We ran r²SCAN on r²SCAN+rVV10 geometries on a surface W atom (bonded to 10 W, and to N, C and Si of the adsorbate; 0.1 Å above the adsorbate-free surface's top heavy atom) beside reacted SiH(NMe2)3 (split into C6H18N3Si (on W) and H (on W)) on clean W(110) (areal coverage of 0.88 per square nanometer) (remark: other products may be lower) and found that its net Bader charge of the tungsten atom in the ground state is 0.34 e and its Bader charge on W in the core-hole state, including the charge of the hole is -0.27 e.